gaseous CH2C(NH2)NH2, 10 Pa diluted in 100 Pa N<sub>2</sub> by unimolecular rate theory on ωB97M(2)//PBE0-D3(BJ) (remark: the same calculation in ωB97M-V missed its lab check on main-group rates; faster routes may be missing) -> common logarithm of the upper bound to the total one-step unimolecular thermal decomposition rate in s⁻¹ at 100 °C -33.5, common logarithm of the upper bound to the total one-step unimolecular thermal decomposition rate in s⁻¹ at 200 °C -22.8, common logarithm of the upper bound to the total one-step unimolecular thermal decomposition rate in s⁻¹ at 300 °C -15.8, common logarithm of the upper bound to the total one-step unimolecular thermal decomposition rate in s⁻¹ at 400 °C -10.8, minimum possible temperature for the overall single-step unimolecular decomposition rate to reach 0.01 s⁻¹ 710 °C
gaseous Al(CH3)3, 10 Pa diluted in 100 Pa N<sub>2</sub> by unimolecular rate theory on PBE0-D3(BJ) (remark: the same calculation in ωB97M-V missed its lab check on main-group rates) -> common logarithm of the upper bound to the total one-step unimolecular thermal decomposition rate in s⁻¹ at 100 °C -28.8, common logarithm of the upper bound to the total one-step unimolecular thermal decomposition rate in s⁻¹ at 200 °C -19.0, common logarithm of the upper bound to the total one-step unimolecular thermal decomposition rate in s⁻¹ at 300 °C -12.5, common logarithm of the upper bound to the total one-step unimolecular thermal decomposition rate in s⁻¹ at 400 °C -8.1, minimum possible temperature for the overall single-step unimolecular decomposition rate to reach 0.01 s⁻¹ 610 °C
gaseous Co(CO)3(NO), 10 Pa in 100 Pa of N2 by unimolecular rate theory on ωB97M-V//PBE0-D3(BJ) (remark: this method missed its lab check on main-group rates; spin-contaminated) -> common logarithm of the upper bound to the total one-step unimolecular thermal decomposition rate in s⁻¹ at 100 °C 0.6, common logarithm of the upper bound to the total one-step unimolecular thermal decomposition rate in s⁻¹ at 200 °C 3.1, common logarithm of the upper bound to the total one-step unimolecular thermal decomposition rate in s⁻¹ at 300 °C 4.5, common logarithm of the upper bound to the total one-step unimolecular thermal decomposition rate in s⁻¹ at 400 °C 5.4, minimum possible temperature for the overall single-step unimolecular decomposition rate to reach 0.01 s⁻¹ 40 °C
gaseous cyclo[C(CCH2)CHCHCHCH], 10 Pa diluted in 100 Pa N<sub>2</sub> by unimolecular rate theory on ωB97M-V//PBE0-D3(BJ) (remark: this method missed its lab check on main-group rates; faster routes may be missing) -> common logarithm of the upper bound to the total one-step unimolecular thermal decomposition rate in s⁻¹ at 100 °C -31.1, common logarithm of the upper bound to the total one-step unimolecular thermal decomposition rate in s⁻¹ at 200 °C -20.9, common logarithm of the upper bound to the total one-step unimolecular thermal decomposition rate in s⁻¹ at 300 °C -14.3, common logarithm of the upper bound to the total one-step unimolecular thermal decomposition rate in s⁻¹ at 400 °C -9.6, minimum possible temperature for the overall single-step unimolecular decomposition rate to reach 0.01 s⁻¹ 660 °C
gaseous CH2CCCCH2, 10 Pa in 100 Pa of N2 by unimolecular rate theory on PBE0-D3(BJ) (remark: the same calculation in ωB97M-V missed its lab check on main-group rates; faster routes may be missing) -> common logarithm of the upper bound to the total one-step unimolecular thermal decomposition rate in s⁻¹ at 100 °C -29.7, common logarithm of the upper bound to the total one-step unimolecular thermal decomposition rate in s⁻¹ at 200 °C -19.8, common logarithm of the upper bound to the total one-step unimolecular thermal decomposition rate in s⁻¹ at 300 °C -13.3, common logarithm of the upper bound to the total one-step unimolecular thermal decomposition rate in s⁻¹ at 400 °C -8.7, minimum possible temperature for the overall single-step unimolecular decomposition rate to reach 0.01 s⁻¹ 640 °C
gaseous Al(acac)I2, 10 Pa in 100 Pa of N2, acac: acetylacetonate by unimolecular rate theory on ωB97M(2)//PBE0-D3(BJ) (remark: the same calculation in ωB97M-V missed its lab check on main-group rates; faster routes may be missing) -> common logarithm of the upper bound to the total one-step unimolecular thermal decomposition rate in s⁻¹ at 100 °C -27.5, common logarithm of the upper bound to the total one-step unimolecular thermal decomposition rate in s⁻¹ at 200 °C -18.0, common logarithm of the upper bound to the total one-step unimolecular thermal decomposition rate in s⁻¹ at 300 °C -12.4, common logarithm of the upper bound to the total one-step unimolecular thermal decomposition rate in s⁻¹ at 400 °C -8.4, minimum possible temperature for the overall single-step unimolecular decomposition rate to reach 0.01 s⁻¹ 660 °C
gaseous Mo(CH2CHCH2)4, 10 Pa in 100 Pa of N2 by unimolecular rate theory on ωB97M-V//PBE0-D3(BJ) (remark: this method missed its lab check on main-group rates; unsure, as CCSD(T) disagrees) -> common logarithm of the upper bound to the total one-step unimolecular thermal decomposition rate in s⁻¹ at 100 °C -5.2, common logarithm of the upper bound to the total one-step unimolecular thermal decomposition rate in s⁻¹ at 200 °C 0.5, common logarithm of the upper bound to the total one-step unimolecular thermal decomposition rate in s⁻¹ at 300 °C 4.2, common logarithm of the upper bound to the total one-step unimolecular thermal decomposition rate in s⁻¹ at 400 °C 6.1, minimum possible temperature for the overall single-step unimolecular decomposition rate to reach 0.01 s⁻¹ 150 °C
gaseous IrH(PF3)4, 10 Pa diluted in 100 Pa N<sub>2</sub> by unimolecular rate theory on CCSD(T)//PBE0-D3(BJ) (remark: the same calculation in ωB97M-V missed its lab check on main-group rates) -> common logarithm of the upper bound to the total one-step unimolecular thermal decomposition rate in s⁻¹ at 100 °C -2.2, common logarithm of the upper bound to the total one-step unimolecular thermal decomposition rate in s⁻¹ at 200 °C 2.6, common logarithm of the upper bound to the total one-step unimolecular thermal decomposition rate in s⁻¹ at 300 °C 5.6, common logarithm of the upper bound to the total one-step unimolecular thermal decomposition rate in s⁻¹ at 400 °C 6.5, minimum possible temperature for the overall single-step unimolecular decomposition rate to reach 0.01 s⁻¹ 105 °C
gaseous Cu(P(CH3)3)(acac), 10 Pa in 100 Pa of N2, acac: acetylacetonate by unimolecular rate theory on PBE0-D3(BJ) (remark: the same calculation in ωB97M-V missed its lab check on main-group rates) -> common logarithm of the upper bound to the total one-step unimolecular thermal decomposition rate in s⁻¹ at 100 °C -7.3, common logarithm of the upper bound to the total one-step unimolecular thermal decomposition rate in s⁻¹ at 200 °C -2.0, common logarithm of the upper bound to the total one-step unimolecular thermal decomposition rate in s⁻¹ at 300 °C 1.4, common logarithm of the upper bound to the total one-step unimolecular thermal decomposition rate in s⁻¹ at 400 °C 3.9, minimum possible temperature for the overall single-step unimolecular decomposition rate to reach 0.01 s⁻¹ 200 °C
gaseous MeCpH, 10 Pa in 100 Pa of N2, MeCpH: 1-methylcyclopentadiene by unimolecular rate theory on ωB97M-V//PBE0-D3(BJ) (remark: this method missed its lab check on main-group rates; faster routes may be missing) -> common logarithm of the upper bound to the total one-step unimolecular thermal decomposition rate in s⁻¹ at 100 °C -29.8, common logarithm of the upper bound to the total one-step unimolecular thermal decomposition rate in s⁻¹ at 200 °C -19.9, common logarithm of the upper bound to the total one-step unimolecular thermal decomposition rate in s⁻¹ at 300 °C -13.4, common logarithm of the upper bound to the total one-step unimolecular thermal decomposition rate in s⁻¹ at 400 °C -8.8, minimum possible temperature for the overall single-step unimolecular decomposition rate to reach 0.01 s⁻¹ 640 °C
gaseous SiH3CH2CHCH2, 10 Pa diluted in 100 Pa N<sub>2</sub> by unimolecular rate theory on ωB97M-V//PBE0-D3(BJ) (remark: this method missed its lab check on main-group rates; faster routes may be missing) -> common logarithm of the upper bound to the total one-step unimolecular thermal decomposition rate in s⁻¹ at 100 °C -24.7, common logarithm of the upper bound to the total one-step unimolecular thermal decomposition rate in s⁻¹ at 200 °C -15.7, common logarithm of the upper bound to the total one-step unimolecular thermal decomposition rate in s⁻¹ at 300 °C -9.8, common logarithm of the upper bound to the total one-step unimolecular thermal decomposition rate in s⁻¹ at 400 °C -5.7, minimum possible temperature for the overall single-step unimolecular decomposition rate to reach 0.01 s⁻¹ 525 °C
gaseous CH3NHCH2CH2N(CH3)CH3, 10 Pa diluted in 100 Pa N<sub>2</sub> by unimolecular rate theory on PBE0-D3(BJ) (remark: the same calculation in ωB97M-V missed its lab check on main-group rates) -> common logarithm of the upper bound to the total one-step unimolecular thermal decomposition rate in s⁻¹ at 100 °C -19.1, common logarithm of the upper bound to the total one-step unimolecular thermal decomposition rate in s⁻¹ at 200 °C -10.6, common logarithm of the upper bound to the total one-step unimolecular thermal decomposition rate in s⁻¹ at 300 °C -5.1, common logarithm of the upper bound to the total one-step unimolecular thermal decomposition rate in s⁻¹ at 400 °C -1.3, minimum possible temperature for the overall single-step unimolecular decomposition rate to reach 0.01 s⁻¹ 380 °C